crystal; theory; remark; result
ZnO doped to 10^15 cm⁻³ with lithium, grown at 800 °C in 10^−0.3 bar of hydrogen with the anion chemical potential a fraction 1 of the way from the anion-poor to the anion-rich limit, and subsequently annealed at 430 °C; VASP (PBEsol); hydrogen from H2 or its compound with the anion, whichever gives it the lower chemical potential; "Fermi energy at 300 K 0.293 eV; acceptor energy level 0.234 eV; solid solubility as log10(atoms/cm³) 20.86; thermodynamic supersaturation -1.69 eV"
GeO2 with 40% SnO2, doped with 10^18.3 cm⁻³ N, grown at 700 °C with anion share 0.9 and 10^−0.5 bar of hydrogen; our DFT code (r2SCAN); hydrogen from H2 or its compound with the anion, whichever gives it the lower chemical potential; "Fermi energy at 300 K 1.43 eV; acceptor energy level 1.48 eV; thermodynamic supersaturation 2.92 eV"
cubic GaN doped with magnesium to a concentration of 10^17 cm⁻³ and grown at 750 °C, anion share 1 and a hydrogen pressure of 10^−2 bar; our DFT code (r2SCAN); hydrogen from H2 or its compound with the anion, whichever gives it the lower chemical potential; Fermi energy at 300 K 0.184 eV
GeO2 grown in a hydrogen ambient (10^0 bar, 1000 °C, anion share 1) with Al at a doping level of 10^15.5 cm⁻³; VASP (PBEsol with hybrid band edges); hydrogen from H2 or its compound with the anion, whichever gives it the lower chemical potential; "Fermi energy at 300 K 3.45 eV; acceptor energy level 0.313 eV"
Mg-doped (10^16 cm⁻³) AlN alloyed with 40% GaN and grown at 1400 °C with an anion share of 1; our DFT code (r2SCAN); -; Fermi energy at 300 K 0.268 eV
GaN incorporating 29% AlN and 10^18 magnesium atoms per cm³, grown at 900 °C with anion share 1 under a hydrogen pressure of 10^0 bar and subsequently heat-treated at 900 °C; our DFT code (r2SCAN); hydrogen from H2 or its compound with the anion, whichever gives it the lower chemical potential; Fermi energy at 300 K 0.182 eV
AlN grown in a hydrogen ambient (10^−1 bar, 1100 °C, anion share 1) with Mg at a doping level of 10^16 cm⁻³; our DFT code (r2SCAN); hydrogen from H2 or its compound with the anion, whichever gives it the lower chemical potential; "Fermi energy at 300 K 0.282 eV; solid solubility as log10(atoms/cm³) 18.46; thermodynamic supersaturation -1.32 eV"
SnO2 doped to 10^15.8 cm⁻³ with gallium, grown at 1000 °C in 10^0 bar of hydrogen with the anion chemical potential a fraction 0.9 of the way from the anion-poor to the anion-rich limit, and subsequently annealed at 1000 °C; VASP (PBEsol with hybrid band edges); hydrogen from H2 or its compound with the anion, whichever gives it the lower chemical potential; "Fermi energy at 300 K 1.04 eV; solid solubility as log10(atoms/cm³) 18.22; thermodynamic supersaturation -0.961 eV"
Zn-doped (10^18 cm⁻³) GaN alloyed with 35% AlN and grown at 1050 °C with an anion share of 0.95; our DFT code (r2SCAN); -; Fermi energy at 300 K 0.235 eV
GeO2 incorporating 25% SnO2 and 10^15.8 gallium atoms per cm³, grown at 1000 °C with anion share 0.9 under a hydrogen pressure of 10^0 bar and subsequently heat-treated at 1000 °C; VASP (PBEsol with hybrid band edges); hydrogen from H2 or its compound with the anion, whichever gives it the lower chemical potential; "Fermi energy at 300 K 0.678 eV; log10 of the compensating charge concentration in cm⁻³ 15.5; solid solubility as log10(atoms/cm³) 18.34; thermodynamic supersaturation -1.26 eV"